Computed values

Task: estimate the SOGGA11 result for Fe1 H1 Zr1 in Pmma.
Answer: net magnetic moment 0.32 μB per atom